Formula; Space group; Case; Method; Remark; ΔE_B(Zr 3d) relative to the perfect crystal [eV]; Initial-state Zr 3d binding-energy shift with respect to the pristine crystal [eV]; Final-state contribution to the Zr 3d core-level shift relative to the perfect crystal [eV]
monoclinic ZrO2; P21/c; C on O's site next to a vacancy of O, charge -2, on the O site with 4 Zr at 2.15 to 2.27 Å, atom: Zr with 5 O at 2.09 to 2.26 Å and 1 C at 2.14 Å, 2.1 Å from the defect; r2SCAN ΔSCF; such values missed their lab check, which had only other elements; -2.12; -1.38; -0.74